Simulation summary

Q: What does DFT (r2SCAN) give for Pt3V4Ti [Cmmm]?
A: The density of states within about 0.2 eV of the Fermi level is 0.935 states/eV per atom.

Q: What does HSE06+BSE give for SnLiNO [Pmmn] (on the lattice of LiTiNO)?
A: The refractive index at 589 nm with excitons is 2.239.

Task: estimate the SevenNet-l3i5 (machine-learned potential) result for TaTe3Se [Ama2].
Answer: shear modulus (Hill average) 9.73 GPa, Young's modulus (Hill average) 25.41 GPa, Poisson's ratio (Hill average) 0.306, longitudinal speed of sound in a polycrystal 2.194 km/s, transverse speed of sound in a polycrystal 1.160 km/s and elastic Debye temperature 124.9 K

Task: estimate the PET-OMat-S (machine-learned potential) result for In2Ni12VTa [I4/mmm].
Answer: shear modulus (Hill average) 80.71 GPa, Young's modulus (Hill average) 210.6 GPa, elastic constant C11 310.0 GPa, elastic constant C12 91.28 GPa, elastic constant C13 141.8 GPa and elastic constant C33 247.5 GPa

Task: estimate the DD-r²SCANH result for C14H8Se2 [P21/c] (at 3 GPa).
Answer: calculated smallest direct gap 3.850 eV

Task: estimate the r²SCAN+SOC result for YbPo [Fm-3m] (remark: 4f levels left out).
Answer: calculated band gap 0.82 eV

Q: What does DFT (PBEsol) give for Ag12NbZrSb2 [I4/mmm]?
A: The density of states within about 0.4 eV of the Fermi level is 0.674 states/eV per atom, the shear modulus (Hill average) is 21.46 GPa, the Young's modulus (Hill average) is 60.39 GPa, the elastic constant C11 is 118.7 GPa, the elastic constant C12 is 102.6 GPa and the elastic constant C13 is 100.2 GPa.

Task: estimate the HSE06@PBE result for RbNaTa2O6 [Amm2].
Answer: calculated smallest direct gap 4.132 eV